rock salt barium telluride (Fm-3m, #225) by AFQMC on cohesion (with the RPA's size correction) → atomisation energy per atom calculated with AFQMC 4.232 eV atom⁻¹, relative correlation contribution to the cohesive energy 28 % [expt.: cohesive energy 707 kJ/mol (heats of formation)]
scheelite-type strontium tungstate by AFQMC on cohesion (with the RPA's size correction) → atomisation energy per atom calculated with AFQMC 6.41 eV atom⁻¹, relative correlation contribution to the cohesive energy 43 %
GeAsSe (C2/m, #12) by AFQMC on cohesion (with the RPA's size correction) → atomisation energy per atom calculated with AFQMC 3.356 eV atom⁻¹, relative correlation contribution to the cohesive energy 59 %
CaSi₇P₁₀ (P1, #1) by AFQMC on cohesion (with the RPA's size correction) → atomisation energy per atom calculated with AFQMC 4.223 eV atom⁻¹, relative correlation contribution to the cohesive energy 48 %
CsSbO₃ (R-3, #148) by AFQMC on cohesion (with the RPA's size correction) → atomisation energy per atom calculated with AFQMC 4.04 eV atom⁻¹, relative correlation contribution to the cohesive energy 54 %
CaCu₂S₂ (P-3m1, #164) by AFQMC on cohesion (with the RPA's size correction) → atomisation energy per atom calculated with AFQMC 4.08 eV atom⁻¹, relative correlation contribution to the cohesive energy 41 %
PtSe (P4₂/mmc, #131) by AFQMC on cohesion (with the RPA's size correction) → atomisation energy per atom calculated with AFQMC 4.65 eV atom⁻¹, relative correlation contribution to the cohesive energy 58 %
alpha-boron suboxide by AFQMC on cohesion (with the RPA's size correction) → atomisation energy per atom calculated with AFQMC 6.28 eV atom⁻¹, relative correlation contribution to the cohesive energy 26 %
Janus SnSeS by AFQMC on cohesion (with the RPA's size correction) → atomisation energy per atom calculated with AFQMC 3.466 eV atom⁻¹, relative correlation contribution to the cohesive energy 55 %
cubic vacancy-ordered double perovskite rubidium hexaiodostannate by AFQMC on cohesion (with the RPA's size correction) → atomisation energy per atom calculated with AFQMC 2.53 eV atom⁻¹, relative correlation contribution to the cohesive energy 45 %
1T-GeS2 (P-3m1) by AFQMC on cohesion (with the RPA's size correction) → atomisation energy per atom calculated with AFQMC 3.617 eV atom⁻¹, relative correlation contribution to the cohesive energy 57 % [expt.: GeS2 (phase not stated): cohesive energy 3.63 eV per atom (heats of formation)]
Ba₂MgTeO₆ (Fm-3m, #225) by AFQMC on cohesion (with the RPA's size correction) → atomisation energy per atom calculated with AFQMC 5.01 eV atom⁻¹, relative correlation contribution to the cohesive energy 44 %